Computed values

Compound  Space group  Functional  Mass that the first step takes up as Al [%]
Ta3WCN3  Pmm2, No. 25  DFT-r2SCAN  3.5
ZrGa$_3$  I4/mmm, tetragonal  DFT-r2SCAN  4.5
TaVC  P3m1, trigonal  DFT-r2SCAN  5.5